Computed values

clean AlN(10-10), reaction PH3(g) → PH2* + H* (dissociative adsorption; PH2 goes to the Al atom and H to the N atom) at two bonded surface atoms (bare Al and bare N), 1.23 nm² cell by r2SCAN+rVV10 -> saddle-point distance R(P···Al) of the bond formed in the reaction 3.00 Å, saddle-point distance R(H···N) of the bond formed in the reaction 1.54 Å, TS bond length of the scissile P-H bond 1.71 Å, lower limit of the transition-state imaginary vibrational frequency 1201 cm-1